## a free-standing (011) film of 4 cation layers cut from polar orthorhombic (Pca21) HfO2, polar axis c, with 1 × (F⁻ added on the positive face and O replaced by F on the negative face) per 37 Å² cell
r2SCAN+rVV10 results
remark: not checked against measurements
ECoN in cation layer 1 (numbered from the positive face of the polarization): 5.6
ECoN in cation layer 2 (numbered from the positive face of the polarization): 6.5
ECoN in cation layer 3 (numbered from the positive face of the polarization): 6.6
ECoN in cation layer 4 (numbered from the positive face of the polarization): 5.2

## isolated slab with 16 metal-atom layers built from bulk ferroelectric Pca21 ZrO2 in the (110) orientation, polar axis along c, clean surfaces
r2SCAN+rVV10 results
remark: not checked against measurements
ECN of cation layer 1 from each surface, averaged over the two sides: 5.2
ECN of cation layer 2 from each surface, averaged over the two sides: 6.6
ECN of cation layer 3 from each surface, averaged over the two sides: 6.8
ECN of cation layer 4 from each surface, averaged over the two sides: 6.8
ECN of cation layer 5 from each surface, averaged over the two sides: 6.8
ECN of cation layer 6 from each surface, averaged over the two sides: 6.8